Calculated properties

Formula; Symmetry; Case; Theory; Total magnetic moment per atom [Bohr magnetons per atom]
BaLaFeO4(100) surface; I4mm, No. 107; 9.4 Å film; r2SCAN; 0.69